- C7 Mo2 Nb1 Ta4 in Cm, monoclinic: HSE06 density of states N(E) averaged over approximately E_F ± 0.4 eV 0.319 states/eV per atom
- C1 Ni3 Zn1 in Pm-3m, cubic, Mg atom occupying a Zn lattice site (Mg_Zn), 1 of 8 replaced: TM density of states N(E) averaged over approximately E_F ± 0.4 eV 0.635 states/eV per atom